| Compound | Space group | Theory | Average DOS within approximately ±0.2 eV of the Fermi level [states/eV per atom] |
|---|---|---|---|
| GeSb3 | R-3m | WC | 0.365 |